Computed values

When HfNb2O7 (space group Pa-3) is calculated with PBEsol (remark: without LO-TO splitting), the top optical phonon is 984 cm-1. We ran rVV10 on AuSeO₃ (space group P-1) (remark: without LO-TO splitting) and found that its top optical phonon is 686 cm-1. We ran PET-OMAD-S (machine-learned potential) on SrPdSb (space group P-6m2) ([1-100] axis strained uniaxially by +1%) (remark: without LO-TO splitting) and found that its top optical phonon is 193 cm-1. When alpha-strontium metasilicate ((100) plane strained biaxially by -0.8%) is calculated with r2SCAN (remark: without LO-TO splitting), the top optical phonon is 1156 cm-1. When ScAgCd₂ (space group Fm-3m) is calculated with SevenNet-l3i5 (machine-learned potential) (remark: without LO-TO splitting), the top optical phonon is 159 cm-1. When NaLi2MoF6 (space group R-3) (+3% uniaxial strain along [0001], other dimensions held) is calculated with MACE-MPA-0 (machine-learned potential) (remark: without LO-TO splitting), the top optical phonon is 487 cm-1. We ran r2SCAN on Cd₅STe₄ (space group R3m) (uniaxial strain ∥ [1-100]: +1.6%, transverse dimensions constant) (remark: without LO-TO splitting) and found that its top optical phonon is 264 cm-1. When LaFe₂SiP (space group I4mm) is calculated with PBEsol (remark: without LO-TO splitting), the top optical phonon is 425 cm-1. We ran r2SCAN+rVV10 on ZrVSe₃Te (space group P3m1) (remark: without LO-TO splitting) and found that its top optical phonon is 274 cm-1. We ran r2SCAN on InGa₅Sb₆ (space group R3) (remark: without LO-TO splitting) and found that its top optical phonon is 221 cm-1. When GeSi₇C₈ (space group P-4m2) is calculated with r2SCAN (remark: without LO-TO splitting), the top optical phonon is 957 cm-1. When CoP (cobalt monophosphide) (space group I4₁md) is calculated with PBEsol (remark: without LO-TO splitting), the top optical phonon is 384 cm-1.